Simulation summary

Compound & Space group & System & Theory & Adsorption energy of O by RPBE [eV] \\
\hline
Tb4GeSi3 & Pmm2 & (001) surface & RPBE & -1.47 \\